Calculated properties

Formula & Space group & Case & Method & Result \\
\hline
Ti2AgIn(110) & P4mm, tetragonal & d_slab = 4.6 Å & optB88-vdW & workfunction 4.15 eV \\
TeSe3O12 & P-1, triclinic & - & MACE-MPA-0+D3(BJ) (machine-learned potential) & ΔHf -0.49 eV/atom \\